Computed values

Q: What does rev-vdW-DF2 give for ZrNF (zirconium nitride fluoride) in No. 166?
A: The volume is 13.4 Å³ per atom.